Calculated properties

lutetium iridium boride LuIr4B4 (space group P4_2/n, tetragonal); a learned potential, quasi-harmonic to first order, on a structure that the potential relaxed and DFT didn't; linear thermal expansion coefficient α_c at room temperature calculated with a machine learning interatomic potential: 9.0 ppm/°C